Simulation summary

Task: estimate the RPBE result for F at the Σ7 symmetric tilt GB with (321) boundary plane and [-111] rotation axis in fcc Ir (one solute atom per 0.83 nm²) (remark: the same calculation in r2SCAN missed its lab check).
Answer: E_seg at the most favorable segregation site, relative to a substitutional site in bulk Ir (negative if bound) -1.54 eV